First-principles data

CHCCHCHC/Ni(111); rev-vdW-DF2 (remark: this method missed its lab check); formation energy referenced to gas-phase CH4 and H2 5.39 eV
H adatom on Ru(0001) already carrying 5.9 I atoms/nm², 1.02 nm² cell; optB88-vdW//rev-vdW-DF2 (remark: the same calculation in rev-vdW-DF2 missed its lab check on clean surfaces); ΔEf (vs. H2(g)) -0.31 eV; shift in adsorption energy vs. the clean surface (positive if weaker) 0.25 eV
SiH2N(C(CH3)(NCH(CH3)2))(CH(CH3)2) adsorbed on a CoSi2(111) slab terminated by Si atoms; r²SCAN+rVV10//rev-vdW-DF2 (remark: the same calculation in rev-vdW-DF2 missed its lab check); energy of formation from CH4(g), NH3(g), SiH4(g) and H2(g) 5.01 eV
adsorbed CHCC on Al/Ni-terminated NiAl(110); RPBE//rev-vdW-DF2 (remark: the same calculation in rev-vdW-DF2 missed its lab check); formation energy referenced to gas-phase CH4 and H2 6.08 eV
CH3CCH2 on Al-terminated Al3Ti(110); rev-vdW-DF2 (remark: this method missed its lab check); formation energy referenced to gas-phase CH4 and H2 2.85 eV
CH2NCH2(ads) on Si-terminated WSi2(112), tetragonal phase; r²SCAN+rVV10//rev-vdW-DF2 (remark: the same calculation in rev-vdW-DF2 missed its lab check); formation energy (gas-phase references: CH4, NH3, H2) 1.62 eV
CH2CCH adsorbed on Si-terminated PtSi(011) (axes b < a < c); rev-vdW-DF2 (remark: this method missed its lab check); formation energy referenced to gas-phase CH4 and H2 3.60 eV
Ti(NH3)CpCl3 adsorbed on N/Ti-terminated TiN(100); optB88-vdW//rev-vdW-DF2 (remark: the same calculation in rev-vdW-DF2 missed its lab check); formation energy (reference states: Ti(s), CH4(g), HCl(g), NH3(g), H2(g)) -2.21 eV
Sc(cyclo[CCHCHCHCH]) adsorbed on Al/Sc-terminated Al3Sc(111) precovered with 10.3 N per nm², 1.16 nm² cell; r²SCAN+rVV10//rev-vdW-DF2 (remark: the same calculation in rev-vdW-DF2 missed its lab check on clean surfaces; the surface itself rearranges; the layer rearranges into a higher form than its reference, and a lower one may exist; may include a further rebuilding of the surface); energy of formation from Sc(s), CH4(g) and H2(g) 2.91 eV; shift in adsorption energy vs. the clean surface (positive if weaker) -1.80 eV
adsorbed CoH(PF3)3 on Co/Si-terminated CoSi(100); optB88-vdW//rev-vdW-DF2 (remark: the same calculation in rev-vdW-DF2 missed its lab check); E_f (vs. Co(s), HF(g), PH3(g), H2(g)) -8.19 eV
Al(CH3CH(CH2)CH3)Br adsorbed on Al-terminated γ-TiAl(110); RPBE//rev-vdW-DF2 (remark: the same calculation in rev-vdW-DF2 missed its lab check); E_f (vs. Al(s), HBr(g), CH4(g), H2(g)) 1.38 eV
molecular N2 interstitial defect in amorphous InZnO (In/Zn = 1/5), at a site beside a void where it rests at charge 0 as an N2 molecule, with N bonded to no metal, and N bonded to Zn at 2.21 Å, Fermi level at the conduction band minimum, against N2 gas; HSE06 hybrid DFT (remark: a learned potential made the glass; not checked against measurements; without dispersion; one site in one model); energy of formation for charge state 0 1.71 eV
CH2CHC adsorbed on Ir(111); optB88-vdW//rev-vdW-DF2 (remark: the same calculation in rev-vdW-DF2 missed its lab check); formation energy referenced to gas-phase CH4 and H2 2.41 eV
CH2CHCHC on the Al-terminated (001) surface of θ-phase CuAl2; r²SCAN+rVV10//rev-vdW-DF2 (remark: the same calculation in rev-vdW-DF2 missed its lab check); formation energy referenced to gas-phase CH4 and H2 4.50 eV
an O vacancy near the interface of amorphous Al2O3 on amorphous In3GaZn2O8, 6.8 Å into the amorphous In3GaZn2O8 from interface 1, at a site bonded to 1 Ga + 1 In + 2 Zn, Fermi level at the VBM of amorphous In3GaZn2O8, against O2 molecules; HSE06 hybrid DFT (remark: one site in one model; includes a wider rearrangement of the stack; not converged with the cell's size; not checked against measurements); formation energy for a defect charge of +1 0.97 eV; formation energy for a defect charge of 0 3.05 eV
CH2N on Si-terminated NiSi2(111); r²SCAN+rVV10//rev-vdW-DF2 (remark: the same calculation in rev-vdW-DF2 missed its lab check); formation energy (gas-phase references: CH4, NH3, H2) 1.75 eV
Mo(NH3)(CO)3 adsorbed on Mo/N-terminated β-Mo2N(001); RPBE//rev-vdW-DF2 (remark: the same calculation in rev-vdW-DF2 missed its lab check); formation energy (reference states: Mo(s), CH4(g), H2O(g), NH3(g), H2(g)) 4.87 eV
SiHI2 adspecies on the Si-terminated (011) surface of IrSi (cell axes b < a < c); optB88-vdW//rev-vdW-DF2 (remark: the same calculation in rev-vdW-DF2 missed its lab check; some starts fell apart, so it may be short-lived); formation energy (gas-phase references: HI, SiH4, H2) -3.38 eV
Ti(CH2)(CH3)Cp2 adsorbed on Si-terminated C49-TiSi2(021) (axes a < c < b); rev-vdW-DF2 (remark: this method missed its lab check); energy of formation from Ti(s), CH4(g) and H2(g) 10.15 eV
HfCl adsorbed on Hf/N-terminated HfN(100); RPBE//rev-vdW-DF2 (remark: the same calculation in rev-vdW-DF2 missed its lab check); energy of formation from Hf(s), HCl(g) and H2(g) -0.31 eV
interstitial Cl in loosely packed, low-density amorphous InGaZnO4 (5.53 g/cm³), at a site where it rests at charge -1 as a chloride ion, with Cl bonded to Zn at 2.28 Å, Zn at 2.63 Å, Fermi level at the conduction band minimum, against ½Cl2; DD-PBE0 (remark: a learned potential made the glass; not checked against measurements; one site in one model); energy of formation for charge state -1 -1.45 eV
interstitial H atom near the interface of a Si4O5N2 layer on Si(001), 2.4 Å into the Si from interface 1, bonded to 2 Si at charge +1, bonded to 1 Si at charge -1, Fermi level at the VBM of Si, against H2 molecules; HISS (remark: one site in one model; not checked against measurements); formation energy for a defect charge of 0 1.67 eV
SiH2N(C(CH3)(NCH3))(CH3) on a (111)-oriented Cu surface; optB88-vdW//rev-vdW-DF2 (remark: the same calculation in rev-vdW-DF2 missed its lab check); energy of formation from CH4(g), NH3(g), SiH4(g) and H2(g) 2.82 eV
BHI/Mo(110); optB88-vdW//rev-vdW-DF2 (remark: the same calculation in rev-vdW-DF2 missed its lab check; some starts fell apart, so it may be short-lived); formation energy (gas-phase references: BH3, HI, H2) -3.14 eV